DFT results

monoclinic HgS₂Te₃Zn₄ [No. 8] / Stillinger-Weber (force field) / volume: 25.8 Å³ per atom
orthorhombic Ba₃Ge₂Si₂ [No. 71], at 3 GPa / PBEsol / volume: 26.7 Å³ per atom